{"compound": "V_O with added H near the a-HfO2/a-Al2O3 interface", "system": "z = 0.9 Å into amorphous Al2O3, with z = 0 at interface 1", "method": "HSE06", "remark": "one site in one model; the passivant doesn't stay bonded at the defect; a nearby site is lower; a lower state of another sort isn't counted; includes a wider rearrangement of the stack; its depth differs with its charge; this method missed its lab check", "E(+3/+1) − E_V, with E_V of amorphous HfO2 [eV]": 2.53}
{"compound": "V_O with added H near the a-HfO2/a-SiO2 interface", "system": "z = 0.8 Å into amorphous SiO2, with z = 0 at interface 1", "method": "TASK", "remark": "one site in one model; the passivant doesn't stay bonded at the defect; the same calculation in HSE06 missed its lab check", "E(+3/+1) − E_V, with E_V of amorphous HfO2 [eV]": 1.07}